Crystal & System & Functional & Remark & Absolute IR intensity A per cell (E-field perpendicular to the surface) [km/mol] \\
\hline
β-Si3N4(0001) with 6.0 NH2/nm² and 6.0 NH/nm² & band of the antisymmetric deformation of CH3 bonded to O (4 modes per cell) at the reacting site after the step N-H* + SiPh(OMe)3 → N-SiPh(OMe)2* + MeOH, cell area 1.5 nm² & PBEsol & not checked against measurements; the product may have lower forms & 6.2 \\
α-cristobalite SiO2(101) with a single-silanol density of 4.9 nm⁻² & band of the antisymmetric Hf-Cl stretch of Cl bonded to Hf (one mode per cell) at the reacting site before the step O-HfCl3* + H2Se → O-HfCl2(SeH)* + HCl (earlier: HfCl4 binds at O-H and loses Cl as HCl), cell area 1.6 nm² & PBEsol & not checked against measurements; less sure, as it couples to atoms that were held & 5.2 \\
Si(100)-(2×1) surface made up of H–Si–Si–NH2 dimers with all NH2 groups on one side of the row & band of the antisymmetric N-H stretch of NH2 bonded to Hf and Si (one mode per cell) at the reacting site after the step N-H* + Hf(NEtMe)4 → N-Hf(NEtMe)3* + HNEtMe, cell area 1.2 nm² & r2SCAN+rVV10 & not checked against measurements; the product may have lower forms & 0.1 \\